First-principles data

With HSE, we obtain for the tungsten–sulfur complex (W_Hf–S_O) in m-HfO2 (charge +1, spin 1/2, on the O site with 4 Hf at a mean 2.20 Å, about C1 symmetry, nucleus: O with 1 W at 1.95 Å and 2 Hf at 2.10 Å, 1.95 Å from the atom with the most spin) a ¹⁷O A_iso of 0.04 MHz, an electron–nuclear dipolar coupling constant T for ¹⁷O (A∥ = A_iso + 2T) of -5.53 MHz, a spin-up minus spin-down electron count in the atom's Voronoi cell of 0.035 electrons and a p-orbital spin population in the atom's PAW sphere of 0.012 electrons.
Calculations on iridium substituting for zirconium in m-ZrO2 (charge 0, spin 1/2, about C1 symmetry, nucleus: O with 1 Ir at 1.98 Å and 2 Zr at 2.08 to 2.11 Å, 1.98 Å from the atom with the most spin) with HSE yield a ¹⁷O A_iso of -2.10 MHz, an electron–nuclear dipolar coupling constant T for ¹⁷O (A∥ = A_iso + 2T) of -4.51 MHz, a C_Q(¹⁷O) of -5.52 MHz, an asymmetry of the EFG tensor of 0.54, a spin-up minus spin-down electron count in the atom's Voronoi cell of 0.018 electrons and a p-orbital spin population in the atom's PAW sphere of 0.010 electrons.